{"compound": "alpha-quartz SiO2", "space_group": "P3221", "system": "As on O's site, with the pure elements as reservoirs", "method": "hybrid DFT (HSE06)", "remark": "not checked against measurements", "ΔEf(q = 0) with the Fermi energy at the VBM [eV]": 7.17, "ΔEf(q = -1) with the Fermi energy at the VBM [eV]": 12.33}
{"compound": "gas-phase dissociative ionization e⁻ + HMe-amd → Me-amd⁺ (rearranged) + H + 2 e⁻", "system": "parent molecule: N,N'-dimethylacetamidine", "method": "PBE0-D3(BJ)//ωB97X-D3(BJ)", "thermodynamic threshold energy at 0 K [eV]": 12.08}
{"compound": "diamond cubic Si", "space_group": "Fd-3m", "system": "In on Si's site next to interstitial F, charge 0, C1 but nearly Cs symmetry, local vibrational mode: the only one, mainly a stretch of Si-F", "method": "DFT (r2SCAN)", "vibrational frequency in the harmonic approximation [cm⁻¹]": 765, "harmonic vibrational frequency (64-site supercell, single k-point) [cm⁻¹]": 745, "harmonic frequency with one ²⁸Si atom 1.65 Å from the defect's F replaced by ³⁰Si [cm⁻¹]": 756}
{"compound": "initially bare monoclinic HfO₂ (1̄11) surface after exchanging 1.5 O nm⁻² for 2 Br apiece", "system": "reaction O(surface) + 2 HBr(g) → 2 Br(surface) + H2O(g), simulation cell with a 1.31 nm² cross-section parallel to the surface", "method": "HSE06//r²SCAN+rVV10", "remark": "not checked against measurements", "average reaction energy from zero to this coverage [eV]": -1.95, "ΔEr averaged over the coverage interval starting at 0.8 nm⁻² and ending at this coverage [eV]": -1.84}
{"compound": "amorphous In-Ga-Zn oxide (In:Ga:Zn = 3:2:1)", "system": "O atom (of a hydroxyl; neighbours Ga at 1.89 Å (which has 3 O), In at 2.13 Å (6 O); H at 1.008 Å; 1.01 Å from the defect) at an O vacancy holding two H (charge +2; as one H on metal and a hydroxyl; the missing O was bonded to 2 In, 1 Ga and 1 Zn; nearest metals Ga at 1.9 Å, Zn at 2.4 Å, In at 2.7 Å, In at 3.0 Å and In at 3.7 Å)", "method": "LAK on r²SCAN geometries", "remark": "such values missed their lab check; a learned potential made the glass", "C_Q(¹⁷O) [MHz]": 5.13, "electric-field-gradient (EFG) asymmetry η": 0.74}
{"compound": "underdense amorphous InGaZnO₄ of density 5.53 g/cm³", "system": "Zn atom (bonded to 4 O; 3.44 Å from the defect) at interstitial H (charge -1; as H on metal; nearest metals Zn at 1.7 Å, In at 1.9 Å, Ga at 3.1 Å, Ga at 3.4 Å and Zn at 3.4 Å)", "method": "DFT (r2SCAN)", "remark": "such values missed their lab check; a learned potential made the glass; usually not the lowest form at this charge", "⁶⁷Zn quadrupolar coupling constant C_Q [MHz]": 18.5, "electric-field-gradient (EFG) asymmetry η": 0.56}
{"compound": "the gas-phase protolysis Al(CH3)3 + H2O2 → Al(CH3)2(OOH) + CH4", "method": "transition-state theory with Eckart tunneling on ωB97M-V//ωB97X-D3(BJ)", "remark": "this method missed its lab check on rates; overstated, as the saddle lies below the reactants", "log10 of the fraction of collisions leading to reaction at 100 °C (high-pressure limit)": -3.9, "log10 of the fraction of collisions leading to reaction at 200 °C (high-pressure limit)": -4.0, "log10 of the fraction of collisions leading to reaction at 300 °C (high-pressure limit)": -4.1, "log10 of the fraction of collisions leading to reaction at 400 °C (high-pressure limit)": -4.1}
{"compound": "anatase TiO2 with 1 Y for Ti and 1 interstitial Li in 8 formula units", "system": "lowest arrangement found, stress-free", "method": "DFT-LDA", "remark": "the same calculation in r2SCAN+rVV10 missed its lab check; these methods wrongly put other TiO2 phases below rutile", "ΔE vs. rutile [meV per formula unit]": -60.8}